Calculations on an α-In₂Se₃-type monolayer of AlInSe₃ (Se-Al-Se-In-Se from the bottom) (polar phase with the 4-coordinated metal on the bottom, coherent switching at fixed cell from the state with the 4-fold metal below and 6-fold above, s: path length over all atoms) with r2SCAN+rVV10 (remark: not checked against measurements) yield a central-anion displacement above the metal mid-height at s = 0.35 Å of 0.27 Å, a central-anion displacement above the metal mid-height at s = 0.71 Å of 0.24 Å, a central-anion displacement above the metal mid-height at s = 1.07 Å of 0.19 Å, a central-anion displacement above the metal mid-height at s = 1.43 Å of 0.13 Å, a central-anion displacement above the metal mid-height at s = 1.8 Å of 0.06 Å and a central-anion displacement above the metal mid-height at s = 2.16 Å of -0.02 Å.